CoFeRh2 (I-4m2), neutral Co vacancy (VCo), 32-site supercell by HSE12s => electronic density of states near the Fermi level (within about 0.4 eV) 0.448 states/eV per atom, spin polarization near the Fermi level -44.22 %, maximum spin magnetic moment on a single atom 3.700 μ_B
Nb9S8Se (R3m), close dopant pair by SCAN+rVV10 => electronic density of states near the Fermi level (within about 0.4 eV) 0.592 states/eV per atom
RuSn2 (I4/mcm), Au substituting for Sn, 1 in 16 by HSE06 hybrid DFT => electronic density of states near the Fermi level (within about 0.4 eV) 0.450 states/eV per atom
padmaite (BiPdSe), Sn on the Pd site (SnPd), on 1 of 8 sublattice sites by HSE06 hybrid DFT => electronic density of states near the Fermi level (within about 0.4 eV) 0.266 states/eV per atom
Ag3In6Ni (P3m1) by TM => electronic density of states near the Fermi level (within about 0.4 eV) 0.363 states/eV per atom
RhSbZn (F-43m), neutral Sb vacancy (VSb), 24-site supercell by HSE06 hybrid DFT => electronic density of states near the Fermi level (within about 0.4 eV) 0.421 states/eV per atom
SSe3TaW (P3m1) by r²SCAN+D3(BJ) => electronic density of states near the Fermi level (within about 0.4 eV) 0.339 states/eV per atom
PdSi3Sr (Fmm2) by DFT (PBEsol) => electronic density of states near the Fermi level (within about 0.4 eV) 0.310 states/eV per atom
Ag5LaZn7 (C2) by DFT (PBEsol) => electronic density of states near the Fermi level (within about 0.4 eV) 0.463 states/eV per atom
CuLa8Sn2 (P-1) by HSE06 hybrid DFT => electronic density of states near the Fermi level (within about 0.4 eV) 0.815 states/eV per atom
B2 IrAl (Pm-3m), As substituting for Ir, 1 in 16 by BLYP => electronic density of states near the Fermi level (within about 0.4 eV) 0.316 states/eV per atom
hP16-B3W, neutral W vacancy (VW) (site 2 of 2), 48-site supercell by mBEEF => electronic density of states near the Fermi level (within about 0.4 eV) 0.142 states/eV per atom
Mg9Si5 (P63/m), Sn substituting for Si (site 1 of 3), 1 in 10 by HSE06 hybrid DFT (remark: doubtful: the average over energy may be far from the value at the Fermi level itself, and can even change the other way) => electronic density of states near the Fermi level (within about 0.4 eV) 0.058 states/eV per atom
K2TaSnO6 (Fm-3m), neutral Sn interstitial, 30-atom cell by r2SCAN meta-GGA => electronic density of states near the Fermi level (within about 0.4 eV) 0.088 states/eV per atom
1T-Te2Zr, Ba on the Zr site (BaZr), on 1 of 9 sublattice sites by r²SCAN+rVV10 => electronic density of states near the Fermi level (within about 0.4 eV) 0.300 states/eV per atom
orthorhombic PtSi (Pnma), In substituting for Pt, 1 in 16 by HSE06 hybrid DFT => electronic density of states near the Fermi level (within about 0.4 eV) 0.208 states/eV per atom
Mo3S3Te5V (P1), neutral S self-interstitial (S_i), 24-site supercell by r²SCAN+rVV10 (remark: doubtful: the cells may differ in a second way, such as a distortion that only some of them made, so their differences needn't come from the stated change) => electronic density of states near the Fermi level (within about 0.4 eV) 0.303 states/eV per atom
beta-AlNi, Mg on the Al site (MgAl), on 1 of 16 sublattice sites by r2SCAN meta-GGA => electronic density of states near the Fermi level (within about 0.4 eV) 0.441 states/eV per atom
RhSc6Te2 (P31m), neutral Rh-on-Sc antisite (RhSc) (14-fold site), 27-site supercell by WC => electronic density of states near the Fermi level (within about 0.4 eV) 0.950 states/eV per atom
Co2Sb3 (R-3c), neutral Sb interstitial, 30-atom cell by DFT (PBEsol) (remark: doubtful: the average over energy may be far from the value at the Fermi level itself, and can even change the other way) => electronic density of states near the Fermi level (within about 0.4 eV) 0.673 states/eV per atom
NiAs-type AlP, Te on the P site (TeP), on 1 of 18 sublattice sites by LAK => electronic density of states near the Fermi level (within about 0.4 eV) 0.056 states/eV per atom
CaPtPdGa2 (I-4m2) by WC => electronic density of states near the Fermi level (within about 0.4 eV) 0.489 states/eV per atom
CaRuZn (C2/m), Hf on the Ca site (HfCa), on 1 of 12 sublattice sites by HSE06 hybrid DFT (remark: doubtful: the cell isn't fully relaxed) => electronic density of states near the Fermi level (within about 0.4 eV) 0.459 states/eV per atom
Mo2S3Se5Ta2 (P3m1), neutral Ta vacancy (VTa) (next to 3 S and 3 Se), 36-site supercell by r²SCAN+rVV10 => electronic density of states near the Fermi level (within about 0.4 eV) 0.278 states/eV per atom
AsS2Sb2 (C2/m), Ni on the Sb site (NiSb) (3-fold site), on 1 of 12 sublattice sites by rVV10 (remark: doubtful: the moment doesn't fit the electron count, so bands are partly filled on this k-mesh) => electronic density of states near the Fermi level (within about 0.4 eV) 0.177 states/eV per atom, spin polarization near the Fermi level 2.70 %, total spin moment ms of the cell 0.728 μ_B, maximum spin magnetic moment on a single atom 0.305 μ_B
In7P8Y (Fmmm), close dopant pair by r²SCAN+SOC => electronic density of states near the Fermi level (within about 0.4 eV) 0.398 states/eV per atom
antiperovskite InNNi3, Al on the In site (AlIn), on 1 of 8 sublattice sites by SCAN+rVV10 => electronic density of states near the Fermi level (within about 0.4 eV) 0.371 states/eV per atom
Ni7GaP2 (I4/mmm), neutral Ni vacancy (10-fold site), 50-atom cell by DFT (PBEsol) => electronic density of states near the Fermi level (within about 0.4 eV) 0.544 states/eV per atom
CHf6N6V (I4/mmm), W on the Hf site (W_Hf) (site 3 of 3), 16.7% W-doped by r²SCAN+SOC => electronic density of states near the Fermi level (within about 0.4 eV) 0.416 states/eV per atom
C3Ge5Si5Sn3 (Pm), Sb on the Ge site (SbGe) (site 1 of 5), on 1 of 10 sublattice sites by PBEsol+D3 => electronic density of states near the Fermi level (within about 0.4 eV) 0.146 states/eV per atom
MnFe3Co2Si2 (P-4m2) by DFT (PBEsol) => electronic density of states near the Fermi level (within about 0.4 eV) 0.622 states/eV per atom, spin polarization near the Fermi level 46.99 %, maximum spin magnetic moment on a single atom 2.601 μ_B, E_MAE (easy axis > 0) -0.001 meV/atom, E_MCA/V (easy axis positive) -0.020 MJ/m³, local orbital moment on the most magnetic species 0.013 μ_B
AlPd5Pt2 (Pbam) by r2SCAN meta-GGA => electronic density of states near the Fermi level (within about 0.4 eV) 0.984 states/eV per atom